First-principles data

RPBE gives the Σ3 (552)/(112)[1-10] asymmetric tilt grain boundary in bcc Mo (remark: the same calculation in r2SCAN missed its lab check) an interfacial energy of the grain boundary of 1.733 J m-2. DFT (PBEsol) gives the asymmetric 81° grain boundary (4 -1 -3)/(2 -1 -15) in D023 Al3Zr (remark: not checked against measurements) a specific grain boundary energy of 1.23 J m-2. DFT (r2SCAN) predicts that the asymmetric 48.9° grain boundary (1 -4 0)/(-10 -2 7) (Σ51) in bcc Ta (remark: not checked against measurements; a lower structure may exist; may depend on the cell's size) has a specific grain boundary energy of 1.44 J m-2. DFT (r2SCAN) predicts that the Σ33 (714)[11-2] symmetric tilt grain boundary in bcc W (remark: this method missed its lab check) has a specific grain boundary energy of 2.904 J m-2 and an interfacial excess volume per unit area of 0.37 Å.